Calculated properties

Co<sub>2</sub>SeO<sub>3</sub>F<sub>2</sub> (space group Pnma, no. 62) (at 300 K) was studied in r²SCAN+U, where its lattice contribution to the thermal conductivity parallel to a equals 4.7 W/m-K, its b-axis lattice thermal conductivity equals 6.6 W/m-K and its LTC along the c-axis equals 4.0 W/m-K. Within DFT (r2SCAN), Pb<sub>3</sub>(PO<sub>4</sub>)<sub>2</sub> (lead orthophosphate) (space group C2/c, no. 15) is found to have an upper limit of the phonon spectrum of 1100 cm⁻¹, a maximum longitudinal phonon frequency at the Gamma point of 1100 cm⁻¹, a ⟨ω<sub>ph</sub>⟩ of 395 cm⁻¹, a Debye temperature θ<sub>D</sub> from the average phonon frequency of 757 K, a width of the widest forbidden frequency range between phonon bands of 316 cm⁻¹ and a zero-point vibrational energy of 73.4 meV per atom. Within r²SCAN+SOC, n-type carriers in ordered CuGa<sub>0.5</sub>Al<sub>0.5</sub>S<sub>2</sub> (space group I-4, no. 82) is found to have a S at carrier concentration 1e+18 cm⁻³ and T = 600 K of -398 μV/K, a S at carrier concentration 1e+19 cm⁻³ and T = 600 K of -210 μV/K and a S at carrier concentration 1e+20 cm⁻³ and T = 600 K of -82 μV/K. Ni4B3 (space group C2/c) was studied in DFT (r2SCAN), where its phonon contribution to the Helmholtz free energy (T = 50 K) equals 65 meV per atom, its phonon contribution to the Helmholtz free energy (T = 100 K) equals 64 meV per atom, its phonon contribution to the Helmholtz free energy (T = 200 K) equals 56 meV per atom, its phonon contribution to the Helmholtz free energy (T = 298 K) equals 40 meV per atom, its phonon contribution to the Helmholtz free energy (T = 600 K) equals -45 meV per atom and its phonon contribution to the Helmholtz free energy (T = 1000 K) equals -213 meV per atom.